We ran transition-state theory on rev-vdW-DF2//r²SCAN+rVV10 on the reaction SiCl4(g) → SiCl3* + Cl* (dissociative adsorption) at the two atoms of one dimer (bare Si and bare Si) on otherwise Cl-terminated Si(001)-(2×1) (simulation box cross-sectional area: 2.36 nm2) (remark: r2SCAN+rVV10 missed its lab check on barriers) and found that its lg(r/s⁻¹) per vacant site for reaction from the gas phase at 400 °C and 1 Torr is 0.8, its lg(r/s⁻¹) per vacant site for reaction from the gas phase at 600 °C and 1 Torr is 1.0, its lg(r/s⁻¹) per vacant site for reaction from the gas phase at 800 °C and 1 Torr is 1.1, its lg(r/s⁻¹) per vacant site for reaction from the gas phase at 1000 °C and 1 Torr is 1.3, its log10(k/s⁻¹) from the adsorbed state at 400 °C is 8.1 and its log10(k/s⁻¹) from the adsorbed state at 600 °C is 9.0.
We ran harmonic transition-state theory on optB88-vdW//rev-vdW-DF2 on the surface reaction CH3CH2OH(ads) + I(ads) → CH3CH2O(ads) + HI(ads) on Mo(110) (remark: the same calculation in rev-vdW-DF2 missed its lab check on barriers) and found that its log₁₀(k1/s⁻¹), forward step, per site with θ = 1 for each adsorbed reactant, T = 200 °C is 1.7, its log₁₀(k1/s⁻¹), forward step, per site with θ = 1 for each adsorbed reactant, T = 300 °C is 3.6, its log₁₀(k1/s⁻¹), forward step, per site with θ = 1 for each adsorbed reactant, T = 400 °C is 5.0 and its log₁₀(k_−1/s⁻¹), reverse step, per site with θ = 1 for each reacting adsorbate, T = 300 °C is 9.5.
We ran scalar-relativistic MP2 on the isolated neutral S–In diatomic system (lowest electronic state found, relative to the separated-atom limit) (remark: not checked against measurements) and found that its interatomic potential energy U(r) at r = 0.7 Å is 509.2 eV, its interatomic potential energy U(r) at r = 0.8 Å is 303.7 eV, its interatomic potential energy U(r) at r = 0.9 Å is 185.3 eV, its interatomic potential energy U(r) at r = 1 Å is 116.8 eV, its interatomic potential energy U(r) at r = 1.1 Å is 75.58 eV and its interatomic potential energy U(r) at r = 1.2 Å is 49.39 eV.
When the (0001) surface of ruthenium with a quarter monolayer of oxygen in a (2×2) array of hcp hollows, following uptake of 11.9 fluorine atoms per square nanometer (periodic surface cell, 1.01 nm² in area) is calculated with r²SCAN+rVV10 (remark: a rebuilt layer, which a real surface needn't reach), the back-bond scission count per cell is 11.
We ran detailed balance with unit sticking on optB88-vdW//rev-vdW-DF2 on CO2 adsorbed on Ir(211) (remark: the same calculation in rev-vdW-DF2 missed its lab check on binding energies) and found that its log10 of the desorption rate constant in s⁻¹ at 200 °C is 9.3, its log10 of the desorption rate constant in s⁻¹ at 300 °C is 10.3 and its log10 of the desorption rate constant in s⁻¹ at 400 °C is 11.1.
We ran rev-vdW-DF2//r²SCAN+rVV10 on thiophene adsorbed on amorphous HfO2 with 6.7 OH per nm² (associative (non-dissociative) adsorption at 0.84 nm⁻²) (remark: not checked against measurements; one small patch, and a learned potential made the glass) and found that its adsorption energy, negative when adsorption is favourable is -0.63 eV.
We ran ωB97M-V//ωB97X-D3(BJ) on the gas-phase dissociation SeBr⁻ → Se⁻ + Br (remark: not checked against measurements) and found that its energy of dissociation at 0 K is 2.66 eV.
We ran r²SCAN-D4/SMD//B3LYP-D4 with no outer waters on the aqueous conversion of [Cu(C10H12N2O8)(H2O)]³⁻ (distorted trigonal bipyramidal, singlet, ligand bound by 2 amine N and 2 carboxyl O) to [Cu(C10H12N2O8)(H2O)]³⁻ (trigonal bipyramidal, singlet, ligand bound by 2 amine N and 2 carboxyl O) (ligand, in any protonation state: ethylenediaminetetraacetate) (remark: not checked against measurements) and found that its standard Gibbs energy change (ΔG°, 25 °C) is 2.6 kJ/mol.
We ran PBE0-D3(BJ) on the gas-phase reaction Zr(MeCp)(NEt2)3 → Zr(MeCp)(NEt2)2 + NEt2 and found that its initial-state Zr-N bond length for the ligand that is lost is 2.079 Å, its total Mayer-Wiberg bond order to the leaving ligand is 0.89, its relaxed stretching force constant of the bond being broken is 251 N/m, its Bader fragment charge of the leaving ligand before dissociation is -0.61 e and its bond snapping energy (electronic, unrelaxed fragments) is 384 kJ/mol.
When SiC (polytype 3C, space group F-43m, dopant Bi, Si-site dopant occupancy 3.12%, concentration 1.5×10²¹ cm⁻³) (neutral dopants in a periodic supercell, undoped r2SCAN lattice parameters, without SOC) is calculated with LAK on r²SCAN geometries (remark: not checked against measurements), the VBM energy of the doped crystal relative to the pristine VBM, after alignment at the host cores is -0.051 eV, the spectral weight retained by the valence band edge is 96 %, the proportion of the VBM wavefunction residing on Bi is 1.9 %, the host-core-aligned shift of the conduction band minimum (CBM) with doping is -0.079 eV, the Bloch character retained by the conduction band edge is 97 % and the Bi share of the CB edge is 5.2 %.
When the electron-induced fragmentation of a free Si(NiPr2) molecule into a singly charged silicon cation, neutral NiPr2 and 2 outgoing electrons is calculated with r²SCAN-D4//ωB97X-D3(BJ) (remark: not checked against measurements), the thermochemical threshold at 0 K is 12.02 eV.
When the gas-phase dissociative electron attachment e⁻ + CF3C≡CF → CF3 + C2F⁻ (parent molecule: tetrafluoropropyne) is calculated with B2GP-PLYP-D3(BJ)//ωB97X-D3(BJ) (remark: not checked against measurements), the thermochemical threshold at 0 K is 2.18 eV.